Computed values

formula & space group & system & method & remark & result \\
\hline
reaction Ru(EtCp)* + O* → Ru* + cyclo[C(CH2CH3)(O)CHCHCHCH]* on Ru(0001) & - & - & RPBE//rev-vdW-DF2 & only an estimate, as no saddle converged & energy barrier measured from the isolated adsorbed reactants 2.72 eV \\
N occupying the oxygen site in amorphous 3:2:1 In-Ga-Zn oxide & - & parent site O, CN = 3: Zn (2.01 Å), In (2.04 Å), In (2.10 Å) & DD-PBE0 & a learned potential made the glass; not checked against measurements, and a related check on crystals missed; a single hole may be bound too weakly; one site in one model & effective correlation energy U -0.35 eV \\
NH2O⁻-induced Si–O bond scission in Si(CH3)(OH)2–OSiH3 (low-k OSG cluster model) in aqueous solution & - & with 3 extra explicit water molecules and 1 M etchant, via an associative route & r2SCAN-D4/SMD//B3LYP-D4 & this method missed its lab check & complexation free energy at 25 °C (reactant complex minus separated reactants) -28.3 kJ/mol; ΔG of TS1 for Si-O bond formation at 25 °C with respect to the separate reactants 20.9 kJ/mol; Gibbs free energy change for forming the intermediate adduct from the separated reactants at 25 °C 13.0 kJ/mol; ΔG of TS2 vs. separated reactants (Si–O cleavage, 25 °C) 32.6 kJ/mol; Gibbs free energy of the product complex relative to the separated reactants at 25 °C -17.1 kJ/mol \\
slab model of the orthorhombic Pca21 HfO2 (110) surface (free-standing, 8 cation layers) & - & polar c axis, 1 O adsorbed as peroxide per 36 Å² cell on each surface & r2SCAN+rVV10 & not checked against measurements & γ_surf (mean of both faces, relative to the crystal and free O2 at 0 K) 2.1 J/m²; excess energy over the bulk monoclinic (P21/c) polymorph and free O2 molecules at 0 K 631.5 meV per cation; bulk energy difference ΔE, parent phase minus monoclinic (P21/c) phase 44.8 meV per cation; E_ads per O bound as peroxide (vs. bare film + O2, negative if favorable) -0.028 eV; absolute vacuum-level difference between the two surfaces 1.83 eV; change in ionization potential relative to the bare film (from the bulk VBM, averaged over both surfaces) 1.40 eV \\
gaseous SiHFCl⁺ & - & singlet, cation of: chlorofluorosilyl radical & ωB97X-D3(BJ) & - & Si–H distance 1.459 Å; Si–F distance 1.539 Å; Si–Cl distance 1.930 Å; chlorine–silicon–fluorine angle 119 degrees; chlorine–silicon–hydrogen angle 124 degrees; fluorine–silicon–hydrogen angle 117 degrees \\
bare (111) face of copper & - & reaction [C6H5N]H* + Hf(NO3)4 → [C6H5N]Hf(NO3)3* + HNO3 at a full inhibitor layer of aniline (bound by aniline → C6H6N* + ½ H2; 5.4 per nm²), simulation cell cross-section 1.48 nm² & optB88-vdW//r2SCAN+rVV10 & not checked against measurements; a lower path may exist; from a constrained structure, not a true saddle & E_TS − E(separated reactants) 7.53 eV; surface reaction barrier starting from the adsorbed state 8.20 eV \\
β-Si3N4 & P63/m & vacancy of N, charge +1, on the N site with 3 Si at 1.73 Å & r2SCAN & such values missed their lab check; the frozen core may make Si's shifts 10 to 20% too large & initial-state contribution to the Si 2p XPS binding-energy shift from the pristine crystal, averaged over 3 atoms 1.7 Å from the defect centre 1.12 eV; initial-state contribution to the Si 2p XPS binding-energy shift from the pristine crystal, averaged over 2 atoms 3.4 Å from the defect centre 0.47 eV \\
AlOs & Pm-3m & stoichiometric composition & r2SCAN + transition-state theory with r2SCAN vibrations & this method missed its lab check on diffusion in compounds; uses lower magnetic states in which it wasn't relaxed; a lower path may exist & E_a of the formula-unit net-transport diffusivity (not tracer) at 300 °C 5.25 eV; common logarithm of the net-transport formula-unit diffusivity (not a tracer diffusivity) in cm²/s at 100 °C -69.0; common logarithm of the net-transport formula-unit diffusivity (not a tracer diffusivity) in cm²/s at 300 °C -44.3; common logarithm of the net-transport formula-unit diffusivity (not a tracer diffusivity) in cm²/s at 400 °C -37.4; pre-exponential factor of the net-transport (non-tracer) diffusion coefficient of whole formula units 80 cm²/s; activation volume ΔV* of the net-transport diffusion coefficient of complete formula units (not a tracer coefficient) 1.35 atomic volumes \\
a Si dangling bond (backed by three N) with Sb in place of the Si near the interface of SiO2 on Si3N4 & - & 6.8 Å into the amorphous Si3N4 from interface 1 & TASK & one site in one model; shallow levels aren't counted; the defect moves or rebonds away from this site & stable defect charge at E_F − E_V = 0, with E_V that of a-Si3N4 0.00 e; most stable charge state when E_F lies at the CBM of a-Si3N4 -2 e \\
m-O2Zr & - & Ir substitutional on Zr & r2SCAN with HSE06 band edges & - & zero-phonon line for hole capture in charge state -1 2.65 eV; d_FC (hole capture, initial charge state -1) 0.78 eV; average phonon energy for hole capture in charge state -1 64 meV; S (Huang–Rhys, lower bound) for h⁺ capture at q = -1 12.2; ΔE_b (classical, nonradiative hole capture, q = -1) 1.11 eV; luminescence band width at 300 K for capture of a hole by the defect with charge -1 0.57 eV \\
a-Al2O3 with 7.2 F/nm² & - & ligand transfer F* + SiCl2(CH3)2 → Cl* + SiFCl(CH3)2, which hands Cl to a top Al atom (originally bonded to 2 O and 2 F), 1.11 nm^2 surface supercell & r2SCAN+rVV10 & one patch of a glass that a learned potential made; the surface is metastable, as it has a lower form & atomic charge of the reacting Al atom at the transition state from Bader analysis 2.60 e; atomic charge of the reacting F atom at the transition state from Bader analysis -0.89 e; atomic charge of the reacting Si atom at the transition state from Bader analysis 2.94 e; atomic charge of the reacting Cl atom at the transition state from Bader analysis -0.79 e \\
(10-10) surface of AlN with one NH2 group bonded to each outermost aluminum and one hydrogen atom to each outermost nitrogen & - & band of the scissor of NH2 bonded to Al (mixed with the scissor of NH2 bonded to Al and Mo; 5 modes per cell) at the reacting site after the step N-H* + MoO2Cl2 → N-MoO2Cl* + HCl, supercell cross-section 0.9 nm² & r2SCAN+rVV10 & the product may have lower forms & intensity-weighted ⟨ν̃_harm⟩ 1569 cm-1; harmonic wavenumber after deuteration (H → D) 1157 cm-1 \\
reaction Ti(CH3CH(CH3)O)3(NH2)* + H* → Ti(CH3CH(CH3)O)2(NH2)* + CH3CH(CH3)OH* on N/Ti-terminated TiN(100) & - & - & RPBE//rev-vdW-DF2 & the saddle is only one stage's, and another may be higher; DFT didn't follow the whole path & energy barrier measured from the isolated adsorbed reactants 1.49 eV \\
the reaction CH3F* → CH3* + F* on Ir(111) & - & - & RPBE//rev-vdW-DF2 & not checked against measurements & ΔE of reaction with adsorbates at infinite separation -0.18 eV \\
GaN (P63mc) with Si on 6.25% of the Ga sites (2.7×10²¹ cm⁻³) & - & periodic array of neutral dopants, at the undoped r2SCAN lattice, no spin-orbit coupling & LAK on r2SCAN geometries & not checked against measurements & doping-induced valence band edge shift (aligned at the host cores) -0.073 eV; unfolded spectral weight of the valence band maximum 83 %; Si contribution to the valence band maximum 0.2 %; shift of the conduction band minimum on doping, referenced to the host atomic cores -0.175 eV; conduction-band-edge spectral weight after doping 97 %; silicon character of the conduction band edge 2.9 % \\
SiF-covered Si-terminated ZrSi2(021) (c < a < b setting) & - & cell cross-section 0.92 nm^2 & r2SCAN+rVV10//rev-vdW-DF2 & not checked against measurements; lies above a mixture of thinner and denser layers in rev-vdW-DF2 & adlayer formation energy per adsorbate at 13.1 nm⁻², from HF(g), SiH4(g) and H2(g) -1.09 eV \\
dissociative (e,2e) reaction of gas-phase PtBr4 leading to neutral PtBr3 and the Br⁺ ion & - & - & B2GP-PLYP-D3(BJ)//ωB97X-D3(BJ) & not checked against measurements; a ground state's spin is unsure & thermodynamic threshold energy at 0 K 13.42 eV \\
amorphous SiO2 with 4.1 OH per nm² & - & reaction [C4H7O2]* + Ru(tmm)(CO)3 → [C4H7O2]Ru(tmm)(CO)2* + CO (Ru(tmm)(CO)3 = tricarbonyl(trimethylenemethane)ruthenium) at a full inhibitor layer of butanoic acid (bound by nPrCOOH + OH* → C4H7O2* + H2O; 3.4 per nm²), 1.45 nm² cell, gas at 10 Pa & transition-state theory on HSE06-D3(BJ)//r2SCAN+rVV10 & not checked against measurements; an unconfirmed saddle; one patch of a glass that a learned potential made; the slab has a lower form; with estimated vibrations & base-10 logarithm of the per-site net rate in s⁻¹ at 150 °C, assuming no competing reactions -17.8; base-10 logarithm of the per-site net rate in s⁻¹ at 250 °C, assuming no competing reactions -14.7; base-10 logarithm of the per-site net rate in s⁻¹ at 350 °C, assuming no competing reactions -12.6 \\
a-InGaZnO (In:Ga:Zn = 1:1:2) & - & Ga atom (bonded to 4 O; 2.70 Å from the defect) at an O vacancy holding two H (charge 0; as two H on metals; the missing O was bonded to 1 In, 1 Ga and 2 Zn; nearest metals In at 1.9 Å, Zn at 2.4 Å, Zn at 2.4 Å, Ga at 2.7 Å and Zn at 3.4 Å) & HSE06 on r2SCAN geometries & such values missed their lab check; a learned potential made the glass; includes a lasting rearrangement of the glass & C_Q(⁷¹Ga) 23.2 MHz \\
a-InGaZnO (In:Ga:Zn = 3:1:2) & - & O atom (bonded to 4 In; 3.61 Å from the defect) at interstitial H (charge -1; as a hydroxyl; nearest metals In at 2.4 Å, In at 2.5 Å, Ga at 2.6 Å, Zn at 2.7 Å and Zn at 2.8 Å) & LAK on r2SCAN geometries & such values missed their lab check; a learned potential made the glass; metals trap two of the electrons, and in HSE06 such forms are almost never as stable as charge +1 & C_Q(¹⁷O) -0.85 MHz \\
heavily doped InGaZnO4 (R3m) in which 1.4×10²¹ niobium atoms per cm³ replace 11.1% of the gallium atoms & - & crystal with separate Ga and Zn layers, neutral dopants in a periodic supercell, undoped r2SCAN lattice parameters, C_s site symmetry, without SOC & LAK on r2SCAN geometries & not checked against measurements; another form is close in energy, and other methods may prefer it & height of the Fermi level above the conduction band bottom in the undoped crystal with the same free-electron density and a uniform neutralising background 1.312 eV \\
RuCp2 adsorbed on bare InP(110) & - & molecular adsorption, coverage 0.68 nm⁻² & HSE06-D3//r2SCAN+rVV10 & the same calculation in r2SCAN+rVV10 missed its lab check & adsorption energy, negative when adsorption is favourable -0.90 eV \\
decomposition of adsorbed SiCl3N(C(CH3)(NCH3))(CH3) to adsorbed SiCl2N(C(CH3)(NCH3))(CH3) and an adsorbed chlorine atom on the silicon-terminated (111) surface of CoSi2 & - & - & rev-vdW-DF2 & this method missed its lab check; a lower, chelated state may have been missed; the saddle is mainly another motion than the bond's breaking & barrier height from the adsorbed reactant to the transition state 0.80 eV \\
GeHfRh & Pnma & structure optimized with r2SCAN, axes chosen so that c > a > b & r2SCAN & - & G/A (ballistic) across (001) 0.487 ×10¹⁵ S/m²; G/A (ballistic) across (100) 0.379 ×10¹⁵ S/m²; G/A (ballistic) across (010) 0.467 ×10¹⁵ S/m²; G/A (ballistic) across (110) 0.448 ×10¹⁵ S/m²; G/A (ballistic) across (101) 0.442 ×10¹⁵ S/m²; G/A (ballistic) across (011) 0.485 ×10¹⁵ S/m² \\